{"compound": "a-GaZnO (Ga:Zn = 2:1)", "system": "Zn atom (bonded to 4 O at 1.88 to 2.37 Å), sample 5, generated by quenching, no defect introduced", "method": "r2SCAN", "remark": "such values missed their lab check; a learned potential made the glass", "quadrupole coupling C_Q of ⁶⁷Zn [MHz]": 38.7, "field-gradient asymmetry η": 0.37}
{"compound": "the reaction Ru(cyclo[CH2CHCHCHCHCH])(cymene)* → Ru(cymene)* + cyclo[CH2CHCHCHCHCH]* on Ru(10-11)", "system": "cymene: p-cymene", "method": "rev-vdW-DF2", "remark": "this method missed its lab check; an adsorbate's ring lies on the surface, and has nearly left its metal; only an estimate, as no saddle converged", "activation barrier from the adsorbed reactant [eV]": 0.13}
{"compound": "slab model of the orthorhombic Pca21 Hf0.5Zr0.5O2 (100) surface (free-standing, 6 cation layers)", "system": "P along c, Hf/Zr alternating planes, 1×2, bare, 1×Ca_Hf and 1×V_O per 51 Å² cell, dopants in cation layer 2 from the undoped film's lower-vacuum-level face", "method": "r2SCAN+rVV10", "remark": "this method missed its lab check; includes a move of the O vacancy to the surface; the doped film is only metastable with the dopants in the middle; includes a rearrangement of a face with the dopants in the middle", "segregation energy from the film's middle (negative if favorable) [eV per Ca]": -0.638}
{"compound": "elementary step ScCl3* → ScCl2* + Cl* on Al3Sc(111) (Al/Sc termination, CH3 precoverage 8.6 nm⁻²)", "system": "slab area 1.16 × 10⁻¹⁴ cm² per cell", "method": "harmonic transition-state theory on RPBE//rev-vdW-DF2", "remark": "the layer rearranges into a higher form than its reference, and a lower one may exist; only an estimate, as no saddle converged; may be too fast, as any rise to the separated fragments isn't counted", "log10 of the forward rate constant in s⁻¹ (200 °C)": -14.7, "log10 of the forward rate constant in s⁻¹ (300 °C)": -10.1, "log10 of the forward rate constant in s⁻¹ (400 °C)": -6.9}
{"compound": "(100) surface of Si0.5Ge0.5 with each dimer capped by OH at silicon and H at germanium, the groups alternating sides along the row", "system": "Cl atom (in Cl5Si2; bonded to Si; one of 5 alike) of the adsorbed product of the step O-H* + Si2Cl6 → O-Si(SiCl3)Cl2* + HCl (SiCl3 = trichlorosilyl), adsorption density 0.82 nm⁻²", "method": "r2SCAN ΔSCF on r2SCAN+rVV10 geometries", "remark": "not checked against measurements; one random arrangement of the alloy; the product may have lower forms", "core-level Cl 2p3/2 binding-energy shift (relative to Cl bonded to Si in gaseous Si2Cl6) [eV]": -1.58, "initial-state part of the Cl 2p3/2 shift (relative to Cl bonded to Si in gaseous Si2Cl6) [eV]": -0.37, "final-state (screening) part of the Cl 2p3/2 shift (relative to Cl bonded to Si in gaseous Si2Cl6) [eV]": -1.21}
{"compound": "Ni(111) with 1.2 I per nm² on its terrace", "system": "etch step *Ni + *I → NiI(g) (the Ni is an adatom, and takes I from the terrace), 0.83 nm² cell", "method": "r2SCAN+rVV10", "remark": "not checked against measurements; the open-shell product is less sure", "reaction energy (to the separated products) [eV]": 3.85, "desorption energy of the gaseous product [eV]": 3.79, "desorption energy of the gaseous product (from its lowest adsorbed form found) [eV]": 3.90}
{"compound": "the aqueous cleavage of the Si-Ge bond of SiH(GeH3)F-GeH3 (a cluster model of SiGe) by HF", "system": "3 further explicit waters, etchant at 1 mol/L, associative path", "method": "PBE0-D3(BJ)/SMD//B3LYP-D4", "remark": "this method missed its lab check; ωB97M-V's barriers for Ge and SiGe are far above those from measured etch rates", "Gibbs energy barrier at 25 °C (largest rise from the reactants or any minimum reached first) [kJ/mol]": 75.9, "log10 of the Eyring rate per bond in s⁻¹ (25 °C, 1 mol/L of etchant)": -0.5}
{"compound": "hexagonal La2O3", "space_group": "P-3m1", "system": "N–Si complex (N_O–Si_La), charge +3, spin 1/2, on the O site with 4 La at a mean 2.39 Å, about C1 symmetry, nucleus: La with 7 O at 2.33 to 2.80 Å and 1 N at 3.01 Å, 3.01 Å from the atom with the most spin", "method": "DD-PBE0 on HSE06 geometries", "remark": "the isotropic part lacks core polarization", "isotropic ¹³⁹La hyperfine coupling a [MHz]": -16.8, "axial ¹³⁹La hyperfine coupling b (A∥ = a + 2b) [MHz]": -2.63}
{"compound": "an N dangling bond (backed by two Si) with S in place of the N near the interface of Si2N2O on Si(001)", "system": "3.2 Å into the amorphous Si2N2O from interface 2", "method": "HSE06", "remark": "one site in one model; not checked against measurements", "passivation reaction energy (negative if exothermic) exchanging atoms with orthorhombic S8 and N2 molecules (Fermi level at mid-gap of Si) [eV]": -1.02}
{"compound": "bare monoclinic-phase HfO2 (001) substrate", "system": "P atom (bonded to 3 H, and to Hf of the surface) of intact adsorbed PH3, adsorption density 0.95 nm⁻²", "method": "HSE06 ΔSCF on r2SCAN+rVV10 geometries", "remark": "not checked against measurements; the surface is metastable, as it has a lower form", "core-level P 2p3/2 binding-energy shift (relative to P bonded to 3 H in gaseous PH3) [eV]": 0.04}
{"compound": "the aqueous cleavage of the Si-N bond of Si(NH2)(OH)2-NHSiH3 (a cluster model of silicon nitride) by HF with HCl", "system": "3 further explicit waters, etchant at 1 mol/L, its parts already together, associative path", "method": "r2SCAN-D4/SMD//B3LYP-D4", "remark": "this method missed its lab check", "Gibbs energy of the reactant complex relative to the separated reactants (25 °C) [kJ/mol]": -34.7, "Gibbs energy of the first transition state relative to the separated reactants (Si-F forms and H transfer, 25 °C) [kJ/mol]": -18.5, "Gibbs energy of the first intermediate relative to the separated reactants (adduct, 25 °C) [kJ/mol]": -52.3, "Gibbs energy of the second intermediate relative to the separated reactants (adduct, 25 °C) [kJ/mol]": -81.8, "Gibbs energy of the product complex relative to the separated reactants (25 °C) [kJ/mol]": -106.9}
{"compound": "beta-Ga2O3", "space_group": "C2/m", "system": "substitutional Fe impurity at the Ga site, charge -1, spin 2, on the Ga site with 6 O at a mean 2.00 Å, about Cs symmetry, nucleus: O with 2 Ga at 1.81 Å and 1 Fe at 2.01 Å, 2.01 Å from the atom with the most spin", "method": "DD-PBE0 on HSE06 geometries", "isotropic ¹⁷O hyperfine coupling a [MHz]": -13.3, "axial ¹⁷O hyperfine coupling b (A∥ = a + 2b) [MHz]": -1.19, "quadrupole coupling eQVzz/h of ¹⁷O [MHz]": 5.89, "net spin on the atom (in its Voronoi cell) [electrons]": 0.058}